{"formula": "monoclinic ZrO2", "sg": "P21/c", "case": "Zn on Zr's site, charge -2, atom: Zr with 7 O at 1.98 to 2.31 Å, 3.8 Å from the defect", "xc": "r2SCAN ΔSCF", "remark": "such values missed their lab check, which had only other elements", "Zr 3d XPS chemical shift relative to the defect-free host [eV]": -0.51, "initial-state term of ΔEB(Zr 3d) (defective minus perfect crystal) [eV]": -0.51, "final-state term of the Zr 3d CLS (referenced to the defect-free bulk) [eV]": 0.00}
{"formula": "diamond cubic silicon", "case": "F_i-C_i, charge 0, spin 1/2, about Cs symmetry, nucleus: F with 1 Si at 1.66 Å, part of the defect, 2.7 Å from the atom with the most spin", "xc": "r2SCAN on HSE06 geometries", "remark": "sensitive to the k-mesh", "net spin within the atom's Voronoi cell [electrons]": -0.001}